Computed values

a-GaF₃, reaction Ga(hfac)* + 2 F* → Ga vacancy + GaF2(hfac)(g) at a top Ga atom (originally bonded to 5 F), 1.39 nm² supercell
functional: r2SCAN+rVV10
remark: not checked against measurements; one site of one small amorphous model
desorption energy of the volatile etch product: 3.00 eV

clean (1̄11) facet of m-ZrO₂, reaction Zr(acac)4* + 4 H* (on O) → Zr vacancy holding 4 H + Zr(acac)4(g) at a top Zr atom (originally bonded to 6 O), 1.33 nm² supercell
functional: ωB97M-V//r2SCAN+rVV10
remark: not checked against measurements; a state may be metastable; crowded by its periodic images
desorption energy of the volatile etch product: 4.42 eV

α-AlF3(01-12) with one added AlF3 unit, reaction AlBr* + 2 F* → AlF2Br(g) at the added Al atom (originally bonded to 5 F), 1.92 nm² cell
functional: HSE06-D3(BJ)//r2SCAN+rVV10
remark: not checked against measurements
desorption energy of the volatile etch product: 3.10 eV

β-ZrF₄(100) with one added ZrF₄ unit, reaction Zr(Me2amd)3* + F* → ZrF(Me2amd)3(g) (Me2amd = N,N'-dimethylacetamidinate) at the added Zr atom (originally bonded to 6 F), 1.54 nm² supercell
functional: rev-vdW-DF2//r2SCAN+rVV10
remark: not checked against measurements; a state may be metastable
desorption energy of the volatile etch product: 2.15 eV

bare α-Al2O3(0001), reaction Al(HCOO)3* + 3 H* (on O) → Al vacancy holding 3 H + Al(HCOO)3(g) at a top Al atom (originally bonded to 3 O), 1.37 nm² cell
functional: HSE06-D3(BJ)//r2SCAN+rVV10
remark: not checked against measurements
desorption energy of the volatile etch product: 6.14 eV

YF₃(010) slab, reaction Y(CH3)* + 2 F* → Y vacancy + YF2(CH3)(g) at a top Y atom (originally bonded to 8 F), 1.66 nm² supercell
functional: r2SCAN+rVV10
remark: not checked against measurements
desorption energy of the volatile etch product: 6.33 eV

clean w-ZnO(101̄0), reaction Zn(OiPr)2* + 2 H* (on O) → Zn vacancy holding 2 H + Zn(OiPr)2(g) at a top Zn atom (originally bonded to 3 O), 1.34 nm² supercell
functional: r2SCAN+rVV10
remark: not checked against measurements
desorption energy of the volatile etch product: 3.98 eV

SrF₂(111) slab, reaction Sr(acnac)* + F* → Sr vacancy + SrF(acnac)(g) (acnac = 4-iminopent-2-en-2-olate) at a top Sr atom (originally bonded to 7 F), 1.29 nm² supercell
functional: RPBE//r2SCAN+rVV10
remark: not checked against measurements
desorption energy of the volatile etch product: 3.66 eV

CuCl₂(001) slab, reaction Cu(NH3)* + 2 Cl* → Cu vacancy + CuCl2(NH3)(g) at a top Cu atom (originally bonded to 4 Cl), 1.67 nm² supercell
functional: RPBE//r2SCAN+rVV10
remark: not checked against measurements; a lower magnetic state may exist; its electronic state is in doubt
desorption energy of the volatile etch product: 0.28 eV

HfF₄(100) slab, reaction Hf(TMEDA)* + 4 F* → Hf vacancy + HfF4(TMEDA)(g) (TMEDA = tetramethylethylenediamine) at a top Hf atom (originally bonded to 6 F), 1.52 nm² supercell
functional: ωB97M-V//r2SCAN+rVV10
remark: not checked against measurements
desorption energy of the volatile etch product: 3.72 eV

NiCl₂(101̄4) slab, reaction Ni(CO)* + 2 Cl* → Ni vacancy + NiCl2(CO)(g) at a top Ni atom (originally bonded to 5 Cl), 1.44 nm² supercell
functional: r2SCAN+rVV10
remark: not checked against measurements; another spin state is close in energy
desorption energy of the volatile etch product: 3.30 eV

(110) ZnF₂ with one additional ZnF₂ unit, reaction Zn(acac)2* → Zn(acac)2(g) at the added Zn atom (originally bonded to 5 F), 1.65 nm² supercell
functional: rev-vdW-DF2//r2SCAN+rVV10
remark: not checked against measurements
desorption energy of the volatile etch product: 2.11 eV

F-covered bixbyite In₂O₃(111) with 3.4 F atoms per nm², reaction In(acac)2* + F* → In vacancy + InF(acac)2(g) at a top In atom (originally bonded to 3 O and 3 F), 1.78 nm² supercell
functional: HSE06-D3(BJ)//r2SCAN+rVV10
remark: not checked against measurements; a state may be metastable
desorption energy of the volatile etch product: 5.20 eV

β-phase ZrF₄(100), reaction Zr(NMe2)2* + 2 F* → Zr vacancy + ZrF2(NMe2)2(g) at a top Zr atom (originally bonded to 6 F), 1.54 nm² supercell
functional: ωB97M-V//r2SCAN+rVV10
remark: not checked against measurements; a state may be metastable
desorption energy of the volatile etch product: 4.11 eV

Cl-terminated (1̄11) surface of monoclinic HfO₂ with 9.2 Cl atoms per nm², reaction Hf(N2H4)2* + 4 Cl* → Hf vacancy + HfCl4(N2H4)2(g) at a top Hf atom (originally bonded to 4 O and 3 Cl), 1.31 nm² supercell
functional: rev-vdW-DF2//r2SCAN+rVV10
remark: not checked against measurements; includes the strain of a crowded layer; may include a rearrangement of the surface
desorption energy of the volatile etch product: 1.91 eV

δ-ZnCl₂(100) surface, reaction Zn(NMe3)* + 2 Cl* → Zn vacancy + ZnCl2(NMe3)(g) at a top Zn atom (originally bonded to 4 Cl), 1.82 nm² supercell
functional: r2SCAN+rVV10
remark: not checked against measurements
desorption energy of the volatile etch product: 2.34 eV

LaCl₃(101̄0) slab, reaction La(acac)* + 2 Cl* → La vacancy + LaCl2(acac)(g) at a top La atom (originally bonded to 8 Cl), 1.96 nm² supercell
functional: r2SCAN+rVV10
remark: not checked against measurements
desorption energy of the volatile etch product: 4.57 eV

adsorbate-free Cu₂O(111), reaction Cu(acnac)* + H* (on O) → Cu vacancy holding 1 H + Cu(acnac)(g) (acnac = 4-iminopent-2-en-2-olate) at a top Cu atom (originally bonded to 1 O), 1.24 nm² supercell
functional: r2SCAN+rVV10
remark: not checked against measurements; its electronic state is in doubt
desorption energy of the volatile etch product: 3.15 eV

InF₃(011̄2) slab, reaction In(TMEDA)* + 3 F* → In vacancy + InF3(TMEDA)(g) (TMEDA = tetramethylethylenediamine) at a top In atom (originally bonded to 6 F), 1.17 nm² supercell
functional: HSE06-D3(BJ)//r2SCAN+rVV10
remark: not checked against measurements
desorption energy of the volatile etch product: 4.67 eV

fluorinated β-Ga2O3(010), with 11.6 F per nm², reaction Ga(Me2amd)2* + F* → Ga vacancy + GaF(Me2amd)2(g) (Me2amd = N,N'-dimethylacetamidinate) at a top Ga atom (originally bonded to 3 F and 2 O), 1.37 nm² cell
functional: ωB97M-V//r2SCAN+rVV10
remark: not checked against measurements; a state may be metastable; the surface is metastable, as it has a lower form
desorption energy of the volatile etch product: 5.65 eV

clean (0001) face of hexagonal-phase La₂O₃, reaction La(HCOO)3* + 3 H* (on O) → La vacancy holding 3 H + La(HCOO)3(g) at a top La atom (originally bonded to 6 O), 1.20 nm² supercell
functional: RPBE//r2SCAN+rVV10
remark: not checked against measurements
desorption energy of the volatile etch product: 1.56 eV

CuI(110) slab, reaction Cu(CO)2* + I* → Cu vacancy + CuI(CO)2(g) at a top Cu atom (originally bonded to 3 I), 1.52 nm² supercell
functional: rev-vdW-DF2//r2SCAN+rVV10
remark: not checked against measurements; a state may be metastable; includes a rearrangement of the surface; the vacancy's form may be peculiar to r2SCAN+rVV10
desorption energy of the volatile etch product: 1.93 eV

LaF₃(0001) slab, reaction LaCl2* + F* → La vacancy + LaFCl2(g) at a top La atom (originally bonded to 9 F), 1.33 nm² supercell
functional: ωB97M-V//r2SCAN+rVV10
remark: not checked against measurements
desorption energy of the volatile etch product: 6.93 eV

amorphous HfOF2, reaction Hf* + 4 F* → Hf vacancy + HfF4(g) at a top Hf atom (originally bonded to 6 F), 1.39 nm² cell
functional: rev-vdW-DF2//r2SCAN+rVV10
remark: not checked against measurements; one site of one small amorphous model
desorption energy of the volatile etch product: 2.25 eV

fluorinated bixbyite Y2O3(111), with 3.1 F per nm², reaction Y(hfac)3* → Y vacancy + Y(hfac)3(g) at a top Y atom (originally bonded to 3 O and 3 F), 1.94 nm² cell
functional: RPBE//r2SCAN+rVV10
remark: not checked against measurements; a state may be metastable
desorption energy of the volatile etch product: -0.10 eV

MgCl2(10-14), reaction Mg(CF3COO)2* → Mg vacancy + Mg(CF3COO)2(g) at a top Mg atom (originally bonded to 5 Cl), 1.56 nm² cell
functional: ωB97M-V//r2SCAN+rVV10
remark: not checked against measurements
desorption energy of the volatile etch product: 3.27 eV

ScF3(100) at its fivefold site, reaction Sc(HCOO)3* → Sc vacancy + Sc(HCOO)3(g) at a top Sc atom (originally bonded to 5 F), 1.62 nm² cell
functional: HSE06-D3(BJ)//r2SCAN+rVV10
remark: not checked against measurements; a state may be metastable; the vacancy's form may be peculiar to r2SCAN+rVV10
desorption energy of the volatile etch product: 5.97 eV

fluorinated m-ZrO₂(1̄11) with 18.0 F/nm², reaction Zr(TMEDA)* + 4 F* → Zr vacancy + ZrF4(TMEDA)(g) (TMEDA = tetramethylethylenediamine) at a top Zr atom (originally bonded to already come out onto the surface, 6.4 Å from its site, and has 6 F), 1.33 nm² supercell with the surface rebuilt
functional: r2SCAN+rVV10
remark: not checked against measurements; the surface has many rebuilt forms, and lower ones may exist; the surface is metastable, as it has a lower form
desorption energy of the volatile etch product: 3.25 eV

SnF₄(001) slab, reaction SnCl3* + F* → Sn vacancy + SnFCl3(g) at a top Sn atom (originally bonded to 6 F), 1.65 nm² supercell
functional: r2SCAN+rVV10
remark: not checked against measurements; a state may be metastable
desorption energy of the volatile etch product: 2.77 eV